SCAN gives orthorhombic perovskite SrHfO3 [Pnma] a calculated density of 7.73 g/cm³. Experimentally, it has a density of 7.6 g/cm³ (orthorhombic perovskite).

r2SCAN+rVV10 predicts that Sc4As2O [I4/mmm] has a calculated density of 4.68 g/cm³, an E_hull (compound itself excluded from the hull) of 131 meV atom⁻¹, an energy of cohesion of 5.46 eV/atom and a DOS at the Fermi level of 0.55 per eV per atom.

RPBE against the same structure relaxed again predicts that NdPt3 [Pm-3m] (compare: structure) has a relative energy ΔE_RPBE with respect to the trial's reported lower-energy structure of 73 meV atom⁻¹.

r2SCAN+rVV10 predicts that Ca4As2S [Fd-3m] has a formation energy per atom of -1.54 eV/atom.

r2SCAN+rVV10 gives PdRu2Nb4Te12 [C2/m] a volume per atom of 26.3 Å³/atom.

r²SCAN gives Mo2CuAl5 [P4/mmm] a volume per atom of 14.5 Å³/atom.

r2SCAN+rVV10 gives Bi2VO5 [Ama2] a volume per atom of 13.7 Å³/atom.

the study of doping limits (r2SCAN+rVV10, against HSE06's band edges) predicts that CuAu-ordered In0.5Ga0.5Sb [P-4m2] has a depth of the n-type pinning level below the bottom of the conduction band of -0.55 eV, a p-type doping limit above the VBM of -0.73 eV and a minimum of the electron and hole doping limits of -0.73 eV.

GGA-PBEsol gives the (110) surface of IrZn4 [I4/m] a work function of 3.71 eV.

r2SCAN+U predicts that CaMgTi2O6 [R3] has an incompressibility of 159 GPa.

r2SCAN+D4 predicts that HfTeSe4 [Cmc2_1] has a calculated electronic band gap of 0.52 eV.

r²SCAN predicts that Zr2Se2S(131) [C2/m] has a work function of 3.85 eV.

the study of a defect (r2SCAN, against HSE06's band edges) predicts that a copper atom occupying a magnesium lattice site (Cu_Mg) in orthoenstatite-type MgGeO3 has a defect formation energy at mid-gap under the most favorable growth conditions of 0.44 eV.

HSE predicts that Zn16IrSi15O48 [P1] has a calculated electronic band gap of 2.50 eV.

r²SCAN predicts that Bi2MgSnO6(2-1-13) [R3] has a surface energy σ of 0.94 J m-2.

r2SCAN+rVV10 gives ordered Ga1.75Al0.25O3(110) [P-1] a semi-local DFT electron affinity (EA) of 3.95 eV and an ionization potential (semilocal DFT) of 7.20 eV.

r²SCAN gives a magnesium interstitial defect (Mg_i) in Pd7In [I4/mmm] an insertion voltage for a single Mg atom of -0.68 V, an effective volume of one added magnesium atom of 25.1 Å3 and a change in total magnetic moment of the cell on adding one Mg atom of 0.00 μ_B.

r²SCAN predicts that the (0001) surface of Ba2Pd12Ge7 [P-6] (slab: large) has a r²SCAN adsorption energy of S of -1.744 eV.

r²SCAN gives LiNdGeO4 [Pbcn] (remark: 4f moments left out) a net spin moment of 0.00 μB per atom.

r²SCAN gives Ti5Nb2Mo5(310) [C2/m] a surface energy σ of 2.55 J m-2.

HSE06, as a correction to r2SCAN+rVV10 predicts that the (111) surface of K2P3 [Fmmm] has a HSE06-calculated ionization energy (IE) of 2.90 eV and an electron affinity (EA) from the HSE06 hybrid functional of 1.63 eV.

r2SCAN+rVV10 predicts that SrMg4Pd2 [P4_2/mnm] has an incompressibility of 56 GPa.

r²SCAN predicts that ordered Sc0.5Al0.5N(100) [Pmc2_1] has a surface energy σ of 1.84 J m-2.

r²SCAN predicts that Ba4Ag [P4/nbm] has a calculated electronic band gap of 0.00 eV.